Computed values

crystal; symmetry; theory; remark; result
W3S5Se; P3m1, #156; rVV10; -; "hole mass (harmonic mean over directions) 0.798 m_e; shear modulus (Hill average) 37.73 GPa; Young's modulus (Hill average) 93.16 GPa; elastic constant C11 218.7 GPa; elastic constant C12 50.98 GPa"
SnPb3Te4; Pm-3m; r2SCAN meta-GGA; doubtful: the gap is so narrow that the bands may be inverted; hole mass (harmonic mean over directions) 0.038 m_e
magnesium cadmium zinc oxide Mg2CdZn3O6; P3m1, #156; mTASK; -; hole mass (harmonic mean over directions) 1.192 m_e
strontium lead sulfide Sr3PbS4; Pm-3m, #221; MVS; -; hole mass (harmonic mean over directions) 0.150 m_e
Mg2Cd2SeTe3; Amm2; TASK; -; hole mass (harmonic mean over directions) 0.456 m_e
Sr2SiO4; I4/mmm, #139; r2SCAN meta-GGA; -; hole mass (harmonic mean over directions) 1.116 m_e
NaICl6; R-3, #148; r2SCAN-L; -; hole mass (harmonic mean over directions) 3.919 m_e
Ga4AlP4As; Imm2; GGA-PBEsol; -; "hole mass (harmonic mean over directions) 0.222 m_e; shear modulus (Hill average) 49.37 GPa; Young's modulus (Hill average) 123.4 GPa; Poisson's ratio (Hill average) 0.250; Vickers hardness (empirical estimate) 7.454 GPa"
francium strontium fluoride FrSr2F5; I4/mmm, #139; HSE06 hybrid DFT; doubtful; hole mass (harmonic mean over directions) 3.624 m_e
CsLi2ScBr6; R-3; r2SCAN meta-GGA; doubtful; hole mass (harmonic mean over directions) 1.169 m_e
MnSrBaTeO6; F-43m, #216; r2SCAN meta-GGA; "not the ground state; doubtful"; hole mass (harmonic mean over directions) 0.798 m_e
ordered Lu2Si0.5Ge1.5O7; R-3m, #166; r2SCAN+D3(BJ); -; hole mass (harmonic mean over directions) 1.551 m_e
Pb5SSe3Te; R3m; GGA-PBEsol; doubtful: the gap is so narrow that the bands may be inverted; hole mass (harmonic mean over directions) 0.102 m_e
Pb4GeSe2Te3; R3m, #160; GGA-PBEsol; doubtful; hole mass (harmonic mean over directions) 0.114 m_e
cesium lithium zinc telluride CsLiZnTe2; I-4m2, #119; r2SCAN+D3(BJ); -; hole mass (harmonic mean over directions) 0.494 m_e
lanthanum scandium tantalum oxide LaScTa2O8; C2, #5; GGA-PBEsol; doubtful; hole mass (harmonic mean over directions) 2.301 m_e
sodium zinc phosphide NaZnP; P-6m2, #187; r2SCAN meta-GGA; -; hole mass (harmonic mean over directions) 0.275 m_e
cesium lithium sulfide CsLiS; P4/nmm, #129; GGA-PBEsol; doubtful; hole mass (harmonic mean over directions) 1.190 m_e
GaB4As3PSb; P1, #1; GGA-PBEsol; -; "hole mass (harmonic mean over directions) 0.228 m_e; shear modulus (Hill average) 97.46 GPa; Young's modulus (Hill average) 229.8 GPa; highest zone-centre vibration of the computed cell 698.4 cm⁻¹; energy of mixing from GaB4P4Sb and GaB4As4Sb in the I-4 structure 1.466 meV/atom; Poisson's ratio (Hill average) 0.179"
CuAl2AsS2; I-4m2; GGA-PBEsol; -; "hole mass (harmonic mean over directions) 0.450 m_e; shear modulus (Hill average) 35.94 GPa; Young's modulus (Hill average) 94.29 GPa; elastic constant C11 147.8 GPa; elastic constant C12 39.49 GPa"
Al3CuP2S2; P-4m2, #115; r2SCAN meta-GGA; -; hole mass (harmonic mean over directions) 0.815 m_e
YSc2In3N6; P-3m1; r2SCAN meta-GGA; -; hole mass (harmonic mean over directions) 0.442 m_e
RhClBr2; C2/m, #12; rVV10; doubtful; hole mass (harmonic mean over directions) 2.822 m_e
SrRb2Se2O8; R-3m, #166; AM05; doubtful; hole mass (harmonic mean over directions) 8.104 m_e
ordered La2S2Te0.5Se0.5; C2/m, #12; HISS; -; "hole mass (harmonic mean over directions) 1.702 m_e; shear modulus (Hill average) 16.67 GPa; Young's modulus (Hill average) 44.96 GPa; highest zone-centre vibration of the computed cell 299.1 cm⁻¹; Poisson's ratio (Hill average) 0.348; longitudinal speed of sound in a polycrystal 4.097 km/s"
Ba2TiSnS6; R-3; TASK; doubtful; hole mass (harmonic mean over directions) 0.582 m_e
intermetallic RbMgBi; P4/nmm, #129; TASK; doubtful; hole mass (harmonic mean over directions) 0.542 m_e
ordered Cd0.25Zn0.75O; Pmm2, #25; r2SCAN meta-GGA; -; hole mass (harmonic mean over directions) 0.386 m_e
ordered Sr1.5Ca0.5NBr; R-3m, #166; GGA-PBEsol; -; "hole mass (harmonic mean over directions) 2.131 m_e; shear modulus (Hill average) 35.98 GPa; Young's modulus (Hill average) 88.84 GPa; elastic constant C11 102.1 GPa; elastic constant C12 30.80 GPa"
KrCl2; P42/mnm, #136; rVV10; doubtful; hole mass (harmonic mean over directions) 7.048 m_e
CdPb3Se3Te; R3m, #160; optB88-vdW; -; "hole mass (harmonic mean over directions) 0.316 m_e; shear modulus (Hill average) 18.73 GPa; Young's modulus (Hill average) 49.50 GPa; elastic constant C11 67.46 GPa; elastic constant C12 37.10 GPa"
yttrium scandium nitride YScN2; Pmmn, #59; rSCAN; -; hole mass (harmonic mean over directions) 0.368 m_e